DFT results

compound & space group & system & method & remark & result \\
\hline
PdSi & Pnma & off-center O on Si's site & PBEsol + defect scattering theory & not checked against measurements & Tr(Δρ0)/(3c) (c → 0) 36.0 μΩ cm per at.% \\
amorphous In-Ga-Zn-O (In:Ga:Zn = 4:1:1) & - & Ga atom (bonded to 4 O; to 5 O without the defect; 1.70 Å from the defect) at an O vacancy (charge 0; the missing O was bonded to 2 In and 2 Ga; nearest metals Ga at 1.5 Å, Ga at 1.7 Å, In at 2.3 Å, In at 2.4 Å and Ga at 3.4 Å) & DFT-r2SCAN & such values missed their lab check; a learned potential made the glass; the structure isn't a minimum in HSE06 & ⁷¹Ga quadrupole coupling constant (C_Q) 15.4 MHz; quadrupolar asymmetry parameter ηQ 0.38 \\
bare Cu(100) & - & ordered monolayer of the carboxylic acid C9H18O2 (R-COOH → RCOO* + ½ H2, R = octyl), 4.51 molecules per nm², 2 per cell & r²SCAN+rVV10 on rev-vdW-DF2 geometries & this kind of calculation missed its lab check; such changes were mostly too negative & coating-induced work function change -1.03 eV \\
gaseous Mg(NMe2)2 & - & name: bis(dimethylamido)magnesium & B2GP-PLYP-D3(BJ)//ωB97X-D3(BJ) & not checked against measurements & ionisation energy (vertical) 7.46 eV; adiabatic IE 7.20 eV; AEA 0.44 eV; vertical detachment energy of the anion 1.04 eV \\
Ge-H bond cleavage in Ge(GeH₃)₂(SiH₃)-H (SiGe cluster model) by aqueous OH⁻ & - & extra explicit H2O: 3, etchant: 1 mol/L, pathway: direct, no adduct & PBE0-D3(BJ)/SMD//B3LYP-D4 & this method missed its lab check; the change with temperature is unreliable; ωB97M-V's barriers for Ge and SiGe are far above those from measured etch rates & log10 of the Eyring rate constant per bond (s⁻¹) at 80 °C and 1 M etchant -7.2 \\
N on O's site with added H near the interface of amorphous Al2O3 on amorphous InGaZn4O7 & - & 6.4 Å into the amorphous InGaZn4O7 from interface 1 & TASK & one site in one model; one charge is only metastable; the glass itself may hold the carrier; includes a wider rearrangement of the stack; the same calculation in HSE06 missed its lab check & Et − Ev (+1/0), a-InGaZn₄O₇ -0.23 eV \\
cubic boron phosphide & - & Nᵢ, charge state +1, free-carrier scattering neglected, defect concentration 1 × 10²⁰ cm⁻³ & PBEsol (partly with r²SCAN force constants) + T-matrix and Boltzmann transport & the same calculation in r2SCAN missed its lab check on dopants that give free carriers; from a small supercell, whose images affect the defect strongly & lattice thermal conductivity κL at 300 K for a boundary mean free path of 20 nm 25.8 W/m·K; lattice thermal conductivity κL at 300 K for a boundary mean free path of 100 nm 55.5 W/m·K; lattice thermal conductivity κL at 300 K for a boundary mean free path of 1000 nm 94.3 W/m·K \\
amorphous In-Ga-Zn-O (In:Ga:Zn = 2:2:1) & - & O atom (bonded to 1 In, 1 Ga and 2 Zn; to 1 Ga and 2 Zn without the defect; 3.88 Å from the defect) at interstitial H (charge -1; as H on metal; nearest metals Zn at 1.6 Å, In at 1.9 Å, In at 3.0 Å, Zn at 3.3 Å and Zn at 3.3 Å) & DFT-r2SCAN & such values missed their lab check; a learned potential made the glass; usually not the lowest form at this charge; includes a lasting rearrangement of the glass & oxygen-17 quadrupolar coupling C_Q -2.75 MHz; quadrupolar asymmetry parameter ηQ 0.73 \\
gas-phase reaction Ru(nacnac)3 → Ru(nacnac)2 + nacnac & - & nacnac: N,N'-dimethyl-2,4-pentanediiminato & PBE0-D3(BJ) & not checked against measurements; a ground state's spin is unsure & enthalpy of bond dissociation at 298 K 303.8 kJ mol⁻¹; molar reaction entropy Δ_rS_m at 298 K and 1 bar 261 J/(mol K) \\
reaction chain-C6* → 2 CCC* on Si-terminated tetragonal WSi2(112) & - & chain-C6: a chain of bare carbon atoms & RPBE//rev-vdW-DF2 & not checked against measurements; the surface itself rearranges & energy of reaction with all species adsorbed separately 0.34 eV \\
alpha-quartz silica & #154 & Ga_Si-N_O, q = -1, point group C1 & PBEsol at r²SCAN's lattice & - & bond length r(N–Si) in the defect centre 1.696 Å \\
gaseous B(SiH3)Cl & - & name: chloro(silyl)boron & ωB97M-V//ωB97X-D3(BJ) & not checked against measurements; a ground state's spin is unsure & AEA 0.85 eV \\
gas-phase dissociation BEt2Cl → BEt2 + Cl & - & - & CCSD(T)//ωB97X-D3(BJ) & not checked against measurements & bond strength (BDE, 0 K) 5.35 eV \\
TiSi₂(001) (C54, bare) vs. SiO₂ (amorphous, 4.1 OH/nm²) & - & initial uptake of HfCl4 after the inhibitor butanal (100 Pa; a layer with a one-molecule gap in each cell wherever it stays), gas-phase precursor at a pressure of 10 Pa & transition-state theory on rev-vdW-DF2//r²SCAN+rVV10 (no better than guessing on published processes) & this method missed its lab check on sticking probabilities; first steps on ideal surfaces, not a film's selectivity; one patch of a glass that a learned potential made; the slab has a lower form; this approach missed its lab check on selectivity; uptake on TiSi2(001) is rough & orders of magnitude in uptake-rate ratio, TiSi₂(001) over SiO₂, at 150 °C 0.1; orders of magnitude in uptake-rate ratio, TiSi₂(001) over SiO₂, at 250 °C 0.3 \\
amorphous In-Ga-Zn-O (In:Ga:Zn = 1:1:2) & - & Zn atom (bonded to 4 O; 2.53 Å from the defect) at interstitial H (charge -1; as a hydroxyl; nearest metals Ga at 2.3 Å, Zn at 2.4 Å, Zn at 2.5 Å, Zn at 2.5 Å and In at 3.1 Å) & HSE06 on r²SCAN geometries & such values missed their lab check; a learned potential made the glass; it may ionize in a larger cell; metals trap two of the electrons, and in HSE06 such forms are almost never as stable as charge +1; the sign means little, as η is near 1 & C_Q(⁶⁷Zn) -36.2 MHz \\
monoclinic ZrO2 & P21/c & Rh on Zr's site & r²SCAN with HSE06 band edges & a further charge may be stable; a charge may not be stable; the carriers may be the host's own & q_max (stable charge states) 4 e \\
bare Ru(0001) surface & - & reaction Hf(NMe2)4 → C8H23HfN4* + H* (by C-H scission; Hf(NMe2)4 = tetrakis(dimethylamido)hafnium) at a full inhibitor layer of 3-hexyne (bound by hexyne → C6H9* + ½ H2; 3.2 per nm²), less one molecule per cell,, cell footprint 1.57 nm² & r²SCAN+rVV10 & not checked against measurements & energy of the transition state with respect to the separated reactants 0.23 eV; energy barrier with respect to the adsorbed state 0.93 eV; transition-state energy difference between the inhibited and uninhibited surfaces (inhibited − uninhibited, each at its best site) 3.80 eV; reaction energy with the products still adsorbed, referenced to the separated reactants -0.37 eV \\
low-density amorphous InGaZnO₄ (5.53 g/cm³) & - & O atom (bonded to 2 Ga and 1 Zn; 3.16 Å from the defect) at an O vacancy (charge +2; the missing O was bonded to 1 In, 1 Ga and 2 Zn; nearest metals Ga at 2.4 Å, In at 2.5 Å, Zn at 2.5 Å, Zn at 2.8 Å and Ga at 3.2 Å) & DFT-r2SCAN & such values missed their lab check; a learned potential made the glass & oxygen-17 quadrupolar coupling C_Q 5.46 MHz; quadrupolar asymmetry parameter ηQ 0.62 \\
EI fragmentation CO(OH)₂ + e⁻ → [OH]⁺ + HOCO + 2e⁻ (gas phase) & - & parent molecule: carbonic acid & ωB97M-V//ωB97X-D3(BJ) & - & thermodynamic threshold (T = 0 K) 17.80 eV \\
gas-phase reaction BiH2(NHtBu) → BiH2 + NHtBu & - & - & ωB97M-V//PBE0-D3(BJ) & not checked against measurements & enthalpy of bond dissociation at 298 K 187.1 kJ mol⁻¹; G(products) − G(reactants) at 298 K and 1 bar 135 kJ mol⁻¹; G(products) − G(reactants) at 500 K and 1 bar 100 kJ mol⁻¹; G(products) − G(reactants) at 700 K and 1 bar 65 kJ mol⁻¹ \\
rutile-structured SnO₂(110) after surface fluorination to 9.3 F/nm² & - & reaction Sn* + 4 F* + 4 Hacac(g) → Sn vacancy + Sn(acac)4(g) + 4 HF(g) at a top Sn atom (originally bonded to 5 O and 1 F), simulation cell with a 1.29 nm² cross-section parallel to the surface & rev-vdW-DF2//r²SCAN+rVV10 & r2SCAN+rVV10 missed its lab check on which materials etch; sensitive to the slab's thickness & overall reaction energy per atom removed 5.28 eV \\
the gas-phase dissociation SbH(NHMe)2 → Sb(NHMe)2 + H & - & - & PBE0-D3(BJ)//ωB97X-D3(BJ) & not checked against measurements & bond strength (BDE, 0 K) 2.64 eV \\
gaseous MoO2Cl(NEt2) & - & name: chloro(diethylamido)dioxomolybdenum & binary-encounter-Bethe (BEB) theory on Hartree-Fock orbitals with an ωB97M-V threshold & not checked against measurements; Hartree-Fock's electronic state may differ from DFT's & total electron-impact ionization cross section at 70 eV 20.4 Å²; total electron-impact ionization cross section at 100 eV 20.5 Å²; total electron-impact ionization cross section at 200 eV 16.9 Å²; total electron-impact ionization cross section at 500 eV 10.2 Å²; total electron-impact ionization cross section at 1000 eV 6.25 Å² \\
CH₂NH* dissociation to CH₂* + NH* over the Ru/Si-terminated CsCl-type RuSi(110) slab & - & - & harmonic transition-state theory on rev-vdW-DF2 & this method missed its lab check on barriers & log10(kf/s⁻¹) at 200 °C -1.0; log10(kf/s⁻¹) at 300 °C 1.5; log10(kf/s⁻¹) at 400 °C 3.4; log10 of the reverse rate constant in s⁻¹ at 300 °C, per site at unit coverages 0.6; log10 of the reaction probability per incident gas molecule at 300 °C -6.0 \\
diamond cubic Si & Fd-3m & interstitial Y, charge 0, spin 3/2, about Td symmetry, nucleus: Si with 4 Si at 2.33 to 2.50 Å and 1 Y at 2.84 Å, 2.84 Å from the atom with the most spin, mean of 6 alike & r²SCAN on HSE06 geometries & the ground state is unsure; probably depends on the cell's size & Voronoi atomic spin population ρ 0.133 electrons \\
Ir(111) surface with a 1/4 ML (2×2) oxygen overlayer in fcc hollow sites & - & Cl atom (bonded to Mo, and to Ir of the surface; one of 2 alike) of intact adsorbed MoO2Cl2, surface coverage 0.98 nm⁻² & r²SCAN ΔSCF on r²SCAN+rVV10 geometries & its lab check passed, but had no case like this; a bond of the surface opens & Fermi-referenced Cl 2p3/2 XPS binding energy calibrated to a single measured peak 198.30 eV \\
wurtzite Al0.75Sc0.25N with P on 4.17% of the anion sites & - & stress-free, one quasi-random Al36Sc12P2N46 cell & DFT-r2SCAN & the same calculation in r2SCAN+rVV10 missed its lab check & ordinary component of the high-frequency dielectric tensor, E ⊥ c 5.01; electronic dielectric constant along [0001] 5.26 \\
bare Rh(111) & - & C atom (bonded to H, 2 C and Zr; one of 5 alike) of intact adsorbed ZrCp(NMe2)3, coverage 1.01 per nm² & PBEsol ΔSCF on r²SCAN+rVV10 geometries & not checked against measurements; the hole is probably overscreened in this small cell; a charge-transfer final state, so the main line may lie higher & core-level C 1s binding-energy shift (relative to C bonded to H, 2 C and Zr in gaseous ZrCp(NMe2)3, after adding the adsorbate-free surface's work function) 0.37 eV \\
amorphous In-Ga-Zn oxide (In:Ga:Zn = 2:1:1) & - & O atom (neighbours Ga at 1.87 Å (which has 4 O), Ga at 1.99 Å (4 O), Zn at 2.06 Å (4 O), Zn at 2.12 Å (4 O); 2.55 Å from the defect) at an O vacancy holding one H (charge +1; as H on metal; the missing O was bonded to 2 In, 1 Ga and 1 Zn; nearest metals In at 2.1 Å, Zn at 2.2 Å, In at 2.2 Å, Ga at 2.5 Å and Zn at 3.0 Å) & LAK ΔSCF on r²SCAN geometries & not checked against measurements; a learned potential made the glass; without the cell's charged background, about 0.2 eV higher per unit of positive charge & O 1s XPS binding energy shift vs. the mean over O atoms in the defect-free film 0.84 eV \\
elementary step NH₂* → NH* + H* on NH-precovered Mo(110) (12.5 NH/nm²) & - & 1.12 nm² of surface per periodic cell & harmonic transition-state theory on r²SCAN+rVV10//rev-vdW-DF2 & the same calculation in rev-vdW-DF2 missed its lab check on clean surfaces' barriers; the layer rearranges into a higher form than its reference, and a lower one may exist; the barrier may be too high, as the path starts above the reactants' lowest state & log10 of the reverse rate constant in s⁻¹ at 300 °C, per site at unit coverages 0.8 \\
V_O + H + F complex near the a-HfO₂/a-InGaZn₄O₇ interface & - & 0.6 angstroms inside the InGaZn₄O₇ (amorphous) from interface 1 & DFT-HSE06 & one site in one model & total spin magnetic moment (q = +1) 1 μ_B; largest Hirshfeld atomic magnetic moment, on H, in charge state +1 0.25 μ_B \\
Ni₂Si (dinickel silicide) & #62 & Ti_Ni, Ni 4c site with nearest-neighbor Si at 2.29 Å & PBEsol + defect scattering theory & not checked against measurements & Tr(Δρ0)/(3c) (c → 0) 43.1 μΩ cm per at.% \\